crystal  space group  functional  remark  m_e* [m0]
Ti3Pt3GeSi2  Imm2, No. 44  WC  doubtful  0.53
CaIn2O4  Fd-3m, No. 227  HSE06  -  0.32